DFT results

LDA predicts that the (010) surface of Mg2HgSe3 (Cc) (6.4 Å film) (remark: doubtful: it includes the strain energy of another functional's geometry) has an E$_{surf}$ of 0.46 J/m^2. HSE06 predicts that the (100) surface of Mg2SnSiP4 (I-4) (5.8 Å film) has a calculated E$_g$ (direct) of 1.768 eV. HISS+SOC predicts that the (010) surface of TaNiP (Pnma) (5.3 Å film) has a density of states within about 0.2 eV of the Fermi energy of 0.468 states/eV per atom. r²SCAN predicts that AuLaS$_2$ (C2/m, monoclinic) has a lattice constant a of 7.537 angstrom, a b-axis length of 4.600 angstrom and a c-axis length of 7.133 angstrom.